Calculations on cubic CsRbSnI6 (F-43m) with GGA-PBEsol (remark: doubtful: the cell and its end members may not have kept one structure) yield an E_mix (ref. Cs2SnI6 and Rb2SnI6, both Fm-3m) of 0.215 meV atom⁻¹.